Simulation summary

1. Co3RhRu (R3m): PET-OMat-S (machine-learned potential) E_form 0.1 eV atom⁻¹